DFT results

| crystal | symmetry | functional | result |
|---|---|---|---|
| Cr$_{2}$TlCl$_{6}$ | P2$_{1}$/m, no. 11 | r2SCAN+U+rVV10 | mean atoms-in-molecules (AIM) charge on Tl 0.79 e; mean atoms-in-molecules (AIM) charge on Cr 1.55 e; mean atoms-in-molecules (AIM) charge on Cl -0.65 e |
| U$_{3}$CdTl$_{4}$O$_{12}$ | Im$\bar{3}$m, no. 229 | r²SCAN | mean atoms-in-molecules (AIM) charge on Tl 0.78 e; mean atoms-in-molecules (AIM) charge on Cd 1.39 e; mean atoms-in-molecules (AIM) charge on U 2.98 e; mean atoms-in-molecules (AIM) charge on O -1.12 e |
| Pd$_{4}$Zr$_{3}$As$_{4}$ | Pm, no. 6 | r²SCAN | mean atoms-in-molecules (AIM) charge on Zr 1.68 e; mean atoms-in-molecules (AIM) charge on Pd -0.46 e; mean atoms-in-molecules (AIM) charge on As -0.80 e |
| N$_{4}$H$_{16}$HgBr$_{6}$ | P4/mnc, no. 128 | r2SCAN+rVV10 | mean atoms-in-molecules (AIM) charge on N -1.16 e; mean atoms-in-molecules (AIM) charge on H 0.48 e; mean atoms-in-molecules (AIM) charge on Hg 0.71 e; mean atoms-in-molecules (AIM) charge on Br -0.63 e |
| Ir$_{2}$NiSc$_{4}$ | R$\bar{3}$m, no. 166 | r²SCAN | mean atoms-in-molecules (AIM) charge on Sc 1.52 e; mean atoms-in-molecules (AIM) charge on Ni -0.93 e; mean atoms-in-molecules (AIM) charge on Ir -2.58 e |
| Ag$_{2}$H$_{2}$P$_{2}$O$_{7}$ | Fddd, no. 70 | r²SCAN | mean atoms-in-molecules (AIM) charge on Ag 0.76 e; mean atoms-in-molecules (AIM) charge on H 0.67 e; mean atoms-in-molecules (AIM) charge on P 3.87 e; mean atoms-in-molecules (AIM) charge on O -1.51 e |
| Sr3MgIrO6 | R-3c | r²SCAN | mean atoms-in-molecules (AIM) charge on Sr 1.58 e; mean atoms-in-molecules (AIM) charge on Mg 1.74 e; mean atoms-in-molecules (AIM) charge on Ir 1.59 e; mean atoms-in-molecules (AIM) charge on O -1.35 e |
| Mg$_{7}$Ba$_{6}$F$_{26}$ | Immm, no. 71 | r²SCAN | mean atoms-in-molecules (AIM) charge on Ba 1.74 e; mean atoms-in-molecules (AIM) charge on Mg 1.79 e; mean atoms-in-molecules (AIM) charge on F -0.88 e |
| CdC$_{2}$H$_{3}$PO$_{3}$·H$_{2}$O | Pmn2$_{1}$, no. 31 | r2SCAN+rVV10 | mean atoms-in-molecules (AIM) charge on Cd 1.42 e; mean atoms-in-molecules (AIM) charge on H 0.30 e; mean atoms-in-molecules (AIM) charge on C -0.41 e; mean atoms-in-molecules (AIM) charge on P 3.67 e; mean atoms-in-molecules (AIM) charge on O -1.44 e |
| Mg$_{5}$ScCa$_{4}$ | P4/mmm, no. 123 | r²SCAN | mean atoms-in-molecules (AIM) charge on Ca 1.19 e; mean atoms-in-molecules (AIM) charge on Sc 0.77 e; mean atoms-in-molecules (AIM) charge on Mg -1.11 e |
| MnMo$_{5}$Ta$_{6}$ | Immm, no. 71 | r²SCAN | mean atoms-in-molecules (AIM) charge on Ta 0.56 e; mean atoms-in-molecules (AIM) charge on Mo -0.61 e; mean atoms-in-molecules (AIM) charge on Mn -0.29 e |
| VP$_{2}$O$_{7}$ | C2/c, no. 15 | r2SCAN+U | mean atoms-in-molecules (AIM) charge on V 2.21 e; mean atoms-in-molecules (AIM) charge on P 3.90 e; mean atoms-in-molecules (AIM) charge on O -1.43 e |
| Ga$_{2}$PtLi | Fm$\bar{3}$m, no. 225 | r²SCAN | mean atoms-in-molecules (AIM) charge on Li 0.86 e; mean atoms-in-molecules (AIM) charge on Pt -1.57 e; mean atoms-in-molecules (AIM) charge on Ga 0.36 e |
| Mn3Cr3S8 | R-3m | r²SCAN | mean atoms-in-molecules (AIM) charge on Mn 1.28 e; mean atoms-in-molecules (AIM) charge on Cr 1.43 e; mean atoms-in-molecules (AIM) charge on S -1.01 e |
| CaSbSe$_{2}$F | P4/nmm, no. 129 | r2SCAN+rVV10 | mean atoms-in-molecules (AIM) charge on Ca 1.62 e; mean atoms-in-molecules (AIM) charge on Sb 1.01 e; mean atoms-in-molecules (AIM) charge on Se -0.88 e; mean atoms-in-molecules (AIM) charge on F -0.86 e |
| beryllium telluride | P4$_{2}$/mnm, no. 136 | r²SCAN | mean atoms-in-molecules (AIM) charge on Be 1.55 e; mean atoms-in-molecules (AIM) charge on Te -1.55 e |
| Ca2PbCl6 | P-31m | r2SCAN+rVV10 | mean atoms-in-molecules (AIM) charge on Ca 1.60 e; mean atoms-in-molecules (AIM) charge on Pb 1.39 e; mean atoms-in-molecules (AIM) charge on Cl -0.76 e |
| Pu5Pb4 | P63/mcm | r²SCAN | mean atoms-in-molecules (AIM) charge on Pu 0.94 e; mean atoms-in-molecules (AIM) charge on Pb -1.17 e |
| C18S2F10 | P-1 | r2SCAN+rVV10 | mean atoms-in-molecules (AIM) charge on C 0.33 e; mean atoms-in-molecules (AIM) charge on S 0.36 e; mean atoms-in-molecules (AIM) charge on F -0.67 e |
| NiFeP$_{6}$ | C2/m, no. 12 | r²SCAN | mean atoms-in-molecules (AIM) charge on Fe 0.31 e; mean atoms-in-molecules (AIM) charge on Ni 0.17 e; mean atoms-in-molecules (AIM) charge on P -0.08 e |
| CsK2GaSb2 | Ibam | r2SCAN+rVV10 | mean atoms-in-molecules (AIM) charge on Cs 0.67 e; mean atoms-in-molecules (AIM) charge on K 0.75 e; mean atoms-in-molecules (AIM) charge on Ga 0.24 e; mean atoms-in-molecules (AIM) charge on Sb -1.21 e |
| Cu$_{2}$Ba$_{2}$Si | R$\bar{3}$m, no. 166 | r2SCAN+rVV10 | mean atoms-in-molecules (AIM) charge on Ba 0.72 e; mean atoms-in-molecules (AIM) charge on Cu -0.39 e; mean atoms-in-molecules (AIM) charge on Si -0.48 e |
| CsNiVBr6 | C2 | r2SCAN+U+rVV10 | mean atoms-in-molecules (AIM) charge on Cs 0.88 e; mean atoms-in-molecules (AIM) charge on Ni 1.03 e; mean atoms-in-molecules (AIM) charge on V 1.64 e; mean atoms-in-molecules (AIM) charge on Br -0.59 e |
| C$_{19}$H$_{13}$Br$_{2}$N$_{3}$O$_{2}$ | C2/c, no. 15 | r2SCAN+rVV10 | mean atoms-in-molecules (AIM) charge on C 0.25 e; mean atoms-in-molecules (AIM) charge on H 0.15 e; mean atoms-in-molecules (AIM) charge on O -1.23 e; mean atoms-in-molecules (AIM) charge on N -1.33 e; mean atoms-in-molecules (AIM) charge on Br -0.11 e |
| Pd$_{3}$RhBa$_{8}$ | C222, no. 21 | r²SCAN | mean atoms-in-molecules (AIM) charge on Ba 0.85 e; mean atoms-in-molecules (AIM) charge on Rh -1.77 e; mean atoms-in-molecules (AIM) charge on Pd -1.59 e |
| Y3NiPd2In3 | P-62m | r²SCAN | mean atoms-in-molecules (AIM) charge on Y 1.67 e; mean atoms-in-molecules (AIM) charge on Ni -0.86 e; mean atoms-in-molecules (AIM) charge on Pd -1.56 e; mean atoms-in-molecules (AIM) charge on In -0.34 e |
| NiFe$_{2}$V | R$\bar{3}$m, no. 166 | r²SCAN | mean atoms-in-molecules (AIM) charge on V 0.96 e; mean atoms-in-molecules (AIM) charge on Fe -0.22 e; mean atoms-in-molecules (AIM) charge on Ni -0.52 e |
| AlBa$_{2}$SbTe$_{5}$ | Pnma, no. 62 | r2SCAN+rVV10 | mean atoms-in-molecules (AIM) charge on Ba 1.44 e; mean atoms-in-molecules (AIM) charge on Al 1.98 e; mean atoms-in-molecules (AIM) charge on Sb 0.60 e; mean atoms-in-molecules (AIM) charge on Te -1.09 e |
| FrV5Te8 | C2/m | r2SCAN+rVV10 | mean atoms-in-molecules (AIM) charge on Fr 0.77 e; mean atoms-in-molecules (AIM) charge on V 1.15 e; mean atoms-in-molecules (AIM) charge on Te -0.81 e |
| LaBiSe3 | P21/m | r2SCAN+rVV10 | mean atoms-in-molecules (AIM) charge on La 1.84 e; mean atoms-in-molecules (AIM) charge on Bi 1.18 e; mean atoms-in-molecules (AIM) charge on Se -1.00 e |
| C$_{17}$H$_{10}$F$_{5}$FeNO | P2$_{1}$, no. 4 | r2SCAN+rVV10 | mean atoms-in-molecules (AIM) charge on N -1.30 e; mean atoms-in-molecules (AIM) charge on H 0.14 e; mean atoms-in-molecules (AIM) charge on Fe 0.83 e; mean atoms-in-molecules (AIM) charge on C 0.21 e; mean atoms-in-molecules (AIM) charge on O -1.21 e; mean atoms-in-molecules (AIM) charge on F -0.67 e |
| BaCuSn2Se4 | Cmcm | r2SCAN+rVV10 | mean atoms-in-molecules (AIM) charge on Ba 1.44 e; mean atoms-in-molecules (AIM) charge on Cu 0.37 e; mean atoms-in-molecules (AIM) charge on Sn 1.04 e; mean atoms-in-molecules (AIM) charge on Se -0.97 e |